First-principles data

transition-state theory on HSE06-D3(BJ)//r²SCAN+rVV10 gives the reaction SiH4(g) → SiH3* + H* (dissociative adsorption) at neighbouring atoms of two dimers in one row (bare Si and bare Si) on clean silicon (001) surface with a 2×1 reconstruction (2.36 nm² cell) (remark: r2SCAN+rVV10 missed its lab check on barriers; a state with two lone dangling bonds may have a lower, spin-polarized form) a log10 of the rate constant of crossing the barrier in s⁻¹ (from the adsorbed state, 800 °C) of 10.2 and a log10 of the rate constant of crossing the barrier in s⁻¹ (from the adsorbed state, 1000 °C) of 10.6. transition-state theory on ωB97M-V//r²SCAN+rVV10 predicts that the reaction SiH2Cl2(g) → SiH2Cl* + Cl* (dissociative adsorption) at the two atoms of one dimer (bare Si and bare Si) on otherwise H-terminated Si₀.₅Ge₀.₅(001)-(2×1) (2.46 nm² cell) (remark: r2SCAN+rVV10 missed its lab check on barriers; one random arrangement of the alloy) has a log10 of the rate constant of crossing the barrier in s⁻¹ (from the adsorbed state, 800 °C) of 11.1 and a log10 of the rate constant of crossing the barrier in s⁻¹ (from the adsorbed state, 1000 °C) of 11.2. transition-state theory on RPBE//r²SCAN+rVV10 gives the reaction SiH2* → Si* + H2(g) (elimination from an adsorbed fragment; the group's H leaves with one of its own H atoms) bridging neighbouring atoms of two dimers in one row (Ge and Ge) on otherwise bare Ge(001)-(2×1) (2.56 nm² cell) (remark: not checked against measurements) a log10 of the rate constant of crossing the barrier in s⁻¹ (300 °C) of -1.7, a log10 of the rate constant of crossing the barrier in s⁻¹ (400 °C) of 0.6 and a log10 of the rate constant of crossing the barrier in s⁻¹ (500 °C) of 2.3. transition-state theory on r²SCAN+rVV10 predicts that the etch step *MoF2 + *F → MoF3(g) (the Mo is an adatom, and takes F from the terrace) on Mo(110) bearing 0.9 terrace F per nm² (1.12 nm² cell) (remark: not checked against measurements; the products lie above the transition state) has a log10 of the rate constant of crossing the barrier in s⁻¹ (25 °C) of -1.5, a log10 of the rate constant of crossing the barrier in s⁻¹ (250 °C) of 4.7 and a log10 of the rate constant of crossing the barrier in s⁻¹ (600 °C) of 7.9. transition-state theory on HSE06-D3(BJ)//r²SCAN+rVV10 predicts that the reaction O-Hf(C5H5)2Cl* + H2O → O-Hf(C5H5)2(OH)* + HCl (co-reactant's ligand exchange; following O-H* + HfCp2Cl2 → O-Hf(C5H5)2Cl* + HCl; the grafted Hf is bonded to one O of the surface) on hydroxylated α-cristobalite SiO₂(101) with 4.9 single silanols per nm² (1.63 nm² cell) (remark: r2SCAN+rVV10 missed its lab check on barriers; a higher saddle may lie on the way; the products lie above the transition state) has a log10 of the rate constant of crossing the barrier in s⁻¹ (from the adsorbed state, 300 °C) of 3.4 and a log10 of the rate constant of crossing the barrier in s⁻¹ (from the adsorbed state, 400 °C) of 4.8. transition-state theory on ωB97M-V//r²SCAN+rVV10 predicts that the reaction NH2* + H* → NH* + H2(g) (elimination from an adsorbed fragment; the group's H leaves with the other site's H) at two neighbouring top atoms (Ga-NH2 and Ga-H) on H-terminated GaN(0001) apart from the reaction site (H on three top atoms in four, 1.05 nm² cell) (remark: not checked against measurements; the surface rearranged as it relaxed) has a log10 of the rate constant of crossing the barrier in s⁻¹ (700 °C) of 3.3, a log10 of the rate constant of crossing the barrier in s⁻¹ (900 °C) of 5.0 and a log10 of the rate constant of crossing the barrier in s⁻¹ (1100 °C) of 6.3. transition-state theory on r²SCAN+rVV10 predicts that the etch step (*N)2(*NH)SiF + HF(g) + H2O(g) → (*N)2SiF2···*NH2 + H2O(g) (HF adding across the Si-N back bond (to *NH), with H2O as the proton's relay) on β-phase Si₃N₄ (0001) surface functionalized with fluorine at 6.0 atoms/nm² and NH at 6.0 groups/nm² (1.50 nm² cell) (remark: this method missed its lab check on barriers) has a log10 of the rate constant of crossing the barrier in s⁻¹ (from the adsorbed state, 25 °C) of -11.0, a log10 of the rate constant of crossing the barrier in s⁻¹ (from the adsorbed state, 250 °C) of -2.1 and a log10 of the rate constant of crossing the barrier in s⁻¹ (from the adsorbed state, 600 °C) of 2.5. transition-state theory on RPBE//r²SCAN+rVV10 gives the reaction Cl* + H* → HCl(g) (recombinative desorption) at the two atoms of one dimer (Ge-Cl and Sn-H) on otherwise hydrogen-terminated Ge(001) 2x1 surface (2.56 nm² cell) (remark: r2SCAN+rVV10 missed its lab check on barriers; the products lie above the transition state) a log10 of the rate constant of crossing the barrier in s⁻¹ (300 °C) of 1.8, a log10 of the rate constant of crossing the barrier in s⁻¹ (400 °C) of 3.5 and a log10 of the rate constant of crossing the barrier in s⁻¹ (500 °C) of 4.7. transition-state theory on r²SCAN+rVV10 predicts that the reaction O-H* + MoF6 → O-MoF5* + HF (first ligand exchange) on hydroxyl-covered α-Al₂O₃(0001) surface bearing 15.3 bridging OH groups nm⁻² (1.37 nm² cell) (remark: this method missed its lab check on barriers) has a log10 of the rate constant of crossing the barrier in s⁻¹ (from an intermediate, 100 °C) of 9.1, a log10 of the rate constant of crossing the barrier in s⁻¹ (from an intermediate, 200 °C) of 10.1, a log10 of the rate constant of crossing the barrier in s⁻¹ (from an intermediate, 300 °C) of 10.8 and a log10 of the rate constant of crossing the barrier in s⁻¹ (from an intermediate, 400 °C) of 11.2. transition-state theory on RPBE//r²SCAN+rVV10 gives the reaction Cl* + H* → HCl(g) (recombinative desorption) at an atom of a step's edge and a top atom bonded to it (Si-Cl and C-H) on H-precovered 4H-SiC(0001̄) surface with bilayer steps, bare only where the reaction needs open sites (2.62 nm² cell) (remark: r2SCAN+rVV10 missed its lab check on barriers; the products lie above the transition state; the saddle may be that of another motion) a log10 of the rate constant of crossing the barrier in s⁻¹ (1100 °C) of 3.3, a log10 of the rate constant of crossing the barrier in s⁻¹ (1350 °C) of 5.2 and a log10 of the rate constant of crossing the barrier in s⁻¹ (1600 °C) of 6.5. transition-state theory on rev-vdW-DF2//r²SCAN+rVV10 predicts that the reaction O-H* + InMe3 → O-InMe2* + CH4 (first ligand exchange) on hydroxylated cubic bixbyite In₂O₃(111) with 3.4 bridging OH groups per nm² (1.78 nm² cell) (remark: r2SCAN+rVV10 missed its lab check on barriers) has a log10 of the rate constant of crossing the barrier in s⁻¹ (from the adsorbed state, 100 °C) of 6.6, a log10 of the rate constant of crossing the barrier in s⁻¹ (from the adsorbed state, 200 °C) of 8.0, a log10 of the rate constant of crossing the barrier in s⁻¹ (from the adsorbed state, 300 °C) of 8.9 and a log10 of the rate constant of crossing the barrier in s⁻¹ (from the adsorbed state, 400 °C) of 9.5.